DFT (r2SCAN) run on TaGaAl2 (I-4m2), (110) surface finished: work function Φ = 4.03 eV
DFT (r2SCAN) run on CaZrSb2 (P-3m1), (10-10) surface finished: E_surf = 0.74 J/m2
DFT (r2SCAN) run on zinc silicon nitride (I-42d) finished: D_calc = 4.93 g/cm³, decomposition energy ΔEd (compound minus competing phases) = 7 meV atom⁻¹, E_coh = 4.89 eV per atom
HSE06+D3 run on Mg3CdTe3S (R3m) finished: total magnetic moment per atom = 0.00 Bohr magnetons per atom